Computed values

When interphase-boundary diffusion of Pd along coincidence-matched Cu(111)/β-Si3N4(0001) (matched at 9:1 surface cells, rotated by 0°, Si3N4 strained by -0.3% and -0.3%) is calculated with DFT (PBEsol) (remark: the same calculation in r2SCAN missed its lab check; an idealized interface), the migration barrier of the pair of substitutional Pd and a vacancy on Cu sites (along [-101]) is 1.15 eV and the migration barrier of the pair of substitutional Pd and a vacancy on Cu sites (along [1-21]) is 1.15 eV.